Relaxed structures from a DFT study of the reaction CH3CH(CH3)OH* → CH3C(CH3)OH* + H* on Rh(111) precovered with 3.0 CH2CHCH2 per nm²

They can include metastable forms and reference structures, such as a clean host or a free molecule. Learned potentials proposed many of the starting structures, and made any amorphous part.

A slab (C9H15Rh64), relaxed in rev-vdW-DF2 with the first 32 atoms held:
88
Lattice="10.7803 0 0 -5.3901 9.336 0 0 0 25" pbc="T T F"
Rh 0 1.556 6
Rh 2.695 1.556 6
Rh 5.39 1.556 6
Rh 8.085 1.556 6
Rh -1.347 3.89 6
Rh 1.347 3.89 6
Rh 4.043 3.89 6
Rh 6.738 3.89 6
Rh -2.695 6.224 6
Rh 0 6.224 6
Rh 2.695 6.224 6
Rh 5.39 6.224 6
Rh -4.043 8.558 6
Rh -1.348 8.558 6
Rh 1.348 8.558 6
Rh 4.043 8.558 6
Rh 1.347 0.778 8.2
Rh 4.043 0.778 8.2
Rh 6.738 0.778 8.2
Rh 9.433 0.778 8.2
Rh 0 3.112 8.2
Rh 2.695 3.112 8.2
Rh 5.39 3.112 8.2
Rh 8.085 3.112 8.2
Rh -1.347 5.446 8.2
Rh 1.347 5.446 8.2
Rh 4.043 5.446 8.2
Rh 6.738 5.446 8.2
Rh -2.695 7.78 8.2
Rh 0 7.78 8.2
Rh 2.695 7.78 8.2
Rh 5.39 7.78 8.2
Rh 4.037 2.33 10.347
Rh 8.082 0 10.389
Rh 1.331 2.342 10.38
Rh 6.742 2.321 10.374
Rh 9.428 2.325 10.361
Rh -2.691 4.68 10.354
Rh 0.001 4.673 10.388
Rh 2.679 4.669 10.371
Rh 5.383 4.681 10.36
Rh -4.042 7.02 10.366
Rh -1.34 7.009 10.399
Rh 1.338 7.001 10.361
Rh 4.029 7.025 10.391
Rh -2.705 9.327 10.387
Rh -0.014 9.324 10.375
Rh 5.388 9.329 10.398
Rh -0.004 1.568 12.5
Rh 2.694 1.586 12.494
Rh 5.375 1.576 12.506
Rh -1.395 3.886 12.504
Rh 4.066 3.887 12.514
Rh 6.723 3.9 12.52
Rh -2.711 6.198 12.509
Rh 2.709 6.216 12.501
Rh 5.39 6.218 12.517
Rh 1.31 8.551 12.498
Rh 8.058 1.564 12.632
Rh 0.003 6.198 12.637
Rh -4.038 8.561 12.63
Rh 1.354 3.872 12.716
Rh -1.35 8.577 12.72
Rh 4.007 8.553 12.731
C 9.246 0.257 14.744
C 8.184 1.256 14.708
C 1.347 4.852 14.715
C 0.213 5.771 14.697
C -2.226 8.191 14.735
C -3.613 8.644 14.696
C 1.228 3.437 14.809
C 3.63 8.19 14.807
C -1.107 9.065 14.798
H 2.339 5.286 14.901
H 1.638 0.347 15.029
H 10.254 0.62 14.973
H 4.11 0.793 14.995
H -0.73 5.32 15.039
H -2.067 7.132 14.965
H 2.606 7.847 14.996
H 7.202 0.904 15.052
H 8.449 2.23 15.142
H 0.252 3.013 15.072
H 2.09 2.86 15.155
H 0.413 6.735 15.184
H 4.403 7.535 15.217
H -4.319 7.951 15.171
H -0.155 8.691 15.182
